Calculated properties

Compound & Case & Theory & Remark & Result \\
\hline
Si$_3$H$_8$ on the Si/Ti-terminated C54 TiSi$_2$(131) surface (a < b < c setting) & - & rev-vdW-DF2 & - & nearest surface Ti distance from adsorbate Si 2.63 angstrom; shortest bond between an Si atom of the adsorbate and an Si atom of the surface 2.54 angstrom; nearest surface Ti distance from adsorbate H 1.84 angstrom; nearest surface Si distance from adsorbate H 1.70 angstrom; longest Si-H bond length in the adsorbate 1.68 angstrom; maximum Si-Si bond length within the adsorbate 2.60 angstrom \\
Si2H6 adsorbed on bare Ti(0001) & coverage 0.84 per nm², reacted: split into Si2H2 (on Ti) and 4 × H (on Ti), 4 Si-H bonds opened & rev-vdW-DF2 & the program warned about an electronic state & minimum Si-Ti distance between adsorbate Si and surface Ti 2.46 angstrom \\